DFT results

Crystal	Case	Theory	Remark	Result
gaseous CF3CH2CHF2⁻	doublet, rearranged, anion of: 1,1,1,3,3-pentafluoropropane	ωB97X-D3(BJ)	the ion is at best metastable	zero-point energy correction 1.563 eV
clean Si(001)-2×1	reaction SiH2Cl2(g) → SiHCl2* + H* (dissociative adsorption) at neighbouring atoms of two dimers in one row (bare Si and bare Si), 2.36 nm² cell	RPBE//r2SCAN+rVV10	r2SCAN+rVV10 missed its lab check on barriers; the path was followed in a higher electronic state	E_a from the adsorbed state 0.20 eV; transition-state energy relative to the separated reactants 0.44 eV; activation energy for the back reaction 1.77 eV; overall barrier height, largest energy difference between any state and a later, higher one 0.44 eV
HCN adsorbed on Ru(10-15)	-	r2SCAN+rVV10//rev-vdW-DF2	the same calculation in rev-vdW-DF2 missed its lab check	energy of adsorption (negative = exothermic) -2.94 eV; formation energy E_f with respect to gaseous CH4, NH3 and H2 0.64 eV
amorphous oxide with a metal composition of In:Ga:Zn = 2:2:1	Ga atom (bonded to 4 O; 3.73 Å from the defect) at interstitial H (charge +1; as a hydroxyl; nearest metals Ga at 2.4 Å, In at 2.5 Å, Ga at 2.5 Å, Zn at 2.6 Å and Ga at 2.9 Å)	LAK on r2SCAN geometries	such values missed their lab check; a learned potential made the glass	⁷¹Ga quadrupolar coupling constant C_Q 17.9 MHz